{"formula": "HfZr4C2N3", "sg": "Cm", "case": "H_i^×, 30-atom supercell, referenced to the pure elements", "xc": "PET-OMAD-S (machine-learned potential)", "E_form [eV]": 1.02}
{"formula": "CsRbPdCl6", "sg": "F-43m", "case": "V_Rb^×, 36-atom supercell, referenced to the pure elements", "xc": "DFT-r2SCAN", "E_form [eV]": 6.10}
{"formula": "GaS", "sg": "R-3m", "case": "Cu_i^×, S-rich case, periodic cell with 28 atoms", "xc": "PET-MAD-S 1.6+D3(BJ) (machine-learned potential)", "E_form [eV]": 1.22}
{"formula": "GaAl5As6", "sg": "C2/m", "case": "As_i^×, 36-atom supercell, referenced to the pure elements", "xc": "DFT-r2SCAN", "remark": "doubtful: it includes the strain energy of another functional's geometry", "E_form [eV]": 1.47}
{"formula": "AlCu", "sg": "P-6m2", "case": "V_Al^×, Cu-rich case, periodic cell with 36 atoms", "xc": "PET-MAD-S 1.6 (machine-learned potential)", "E_form [eV]": 0.57}
{"formula": "Ga5AlSb6", "sg": "P3m1", "case": "V_Ga^× (site 1 of 5), 36-atom supercell, referenced to the pure elements", "xc": "DFT-PBEsol", "E_form [eV]": 1.88}
{"formula": "GeSiN2O", "sg": "Cm", "case": "V_Ge^×, 30-atom supercell, referenced to the pure elements", "xc": "RPBE", "remark": "doubtful: it includes the strain energy of another functional's geometry", "E_form [eV]": 8.47}
{"formula": "GaBAs2", "sg": "R3m", "case": "Ga_As^× (next to 1 B), 28-atom supercell, referenced to the pure elements", "xc": "DFT-PBE", "E_form [eV]": 1.46}
{"formula": "WSeS", "sg": "P-3m1", "case": "V_W^× (next to 6 S), 36-atom supercell, referenced to the pure elements", "xc": "PBE+D3(BJ)", "E_form [eV]": 5.82}
{"formula": "Li2ScAg2", "sg": "C2/m", "case": "Li_Ag^×, 30-atom supercell, referenced to the pure elements", "xc": "DFT-PBE", "remark": "doubtful: it includes the strain energy of another functional's geometry", "E_form [eV]": 0.69}
{"formula": "Al3PAs2", "sg": "Imm2", "case": "V_P^×, 30-atom supercell, referenced to the pure elements", "xc": "MACE-MPA-0 (machine-learned potential)", "E_form [eV]": 3.59}
{"formula": "half-Heusler LuPtBi", "case": "Bi_Pt^×, 24-atom supercell, referenced to the pure elements", "xc": "DFT (LDA)", "E_form [eV]": 5.64}